Computed values

K<sub>3</sub>Sc<sub>2</sub>AlSb<sub>3</sub>H<sub>3</sub> (R3) was studied in PET-MAD-S 1.6+D3(BJ) (machine-learned potential), where its C<sub>44</sub> equals 15.24 GPa, its VRH Poisson's ratio equals 0.262, its longitudinal wave velocity of the polycrystalline aggregate equals 3.435 km s⁻¹, its S-wave velocity of the polycrystalline material equals 1.951 km s⁻¹ and its elastic Debye temperature θ<sub>D</sub> equals 216.2 K.